Calculated properties

SrMg2Au [Cmcm] was studied in r²SCAN, where its width of the hyperbolic range of photon energy equals 0.00 eV, its chroma C* equals 10, its lightness L* equals 80, its redness a* equals 5, its yellowness b* equals -9 and its least plasma energy over polarisations equals 3.70 eV.
Within r²SCAN, of the electrons alone, KLiHfSe3 [Cmcm] is found to have a refractive index of 2.523 and a birefringence of 0.676.
calcite-type scandium orthoborate was studied in r²SCAN, where its density equals 3.44 g/cm³ and its cohesive energy equals 7.02 eV/atom. When it is measured, the density is 3.45 g/cm³ (calcite type).
Within r²SCAN+rVV10, BaAs₃ [C2/m] is found to have a formation energy of -0.8 eV per atom.
rhombohedral Sb2Te3 [R-3m] was studied in r²SCAN+D4, where its calculated Kane energy of the transition across the least direct gap equals 0.60 eV and its calculated height of the onset of absorption above the band gap equals 0.17 eV.
BiBr3 [P21/c] was studied in r²SCAN+D4, where its density equals 5.70 g/cm³ and its energy above competing phases equals 24 meV/atom. As measured, BiBr3 (P21/c) has a density of 5.7 g/cm³ (298 K).
Within r²SCAN, for the best-conducting or the mean polarisation, Mg₃Sr₂Li [P6₃/mmc] is found to have an energy of the lowest plasmon for the best-conducting or the mean polarisation of 9.21 eV.
Within r²SCAN, Sn₃La₅ [I4/mcm] (remark: the magnetic order is undecided) is found to have a largest atomic moment of 0.37 μB, a magnetisation of 0.14 T, a size of the spin polarisation at Fermi level of 47 % and a lead of parallel spins over the best other order of 9 meV per magnetic atom.
RbK7ZnSn [P3m1] (wavelength: 633, thickness: 10) was studied in r²SCAN, where its redness a* equals 32, its yellowness b* equals 0.00, its chroma C* equals 32, its share of sunlight that a flat surface absorbs equals 36 %, its transmittance of daylight through a film 10 nm thick equals 85 % and its width of the hyperbolic range of photon energy equals 0.10 eV.
LaCo2NiB2 [Cmmm] was studied in r²SCAN, where its formation energy equals -0.3 eV per atom.
Within r²SCAN, Sr₁₄C₃₈P₇ [P3̄] (wavelength: 633, thickness: 10) is found to have a redness a* of -5, a yellowness b* of 0.00, a chroma C* of 5, a share of sunlight that a flat surface absorbs of 60 %, a transmittance of daylight through a film 10 nm thick of 73 % and a width of the hyperbolic range of photon energy of 1.33 eV.
Within r²SCAN, Li₂Ge₂VB₃O₁₂ [I4̄] is found to have a volume of 11 Å³ per atom.
Within GGA-PBE, HfTi2InB2 [R3m] is found to have a formation energy of -0.6 eV per atom.
ZnMg₂PN [P4/mmm] was studied in HSE, where its calculated least direct gap equals 1.17 eV, its density equals 3.78 g/cm³ and its energy above competing phases equals 187 meV/atom.
Within r²SCAN, Be₃Ir [Immm] is found to have a lowest plasma frequency of any direction of 3.59 eV, a highest plasma frequency of any direction of 7.47 eV, a root-mean-square Fermi velocity of 9.82 10⁵ m/s, a resistivity times mean free path of 17.6 10⁻¹⁶ Ω m², a resistivity times mean free path, along the best axis of 9.4 10⁻¹⁶ Ω m² and a resistivity times mean free path, along the worst axis of 34.1 10⁻¹⁶ Ω m².
Within r²SCAN, AgBa₂LiH₆ [P4/mmm] is found to have a mean electron effective mass of 0.54 electron masses.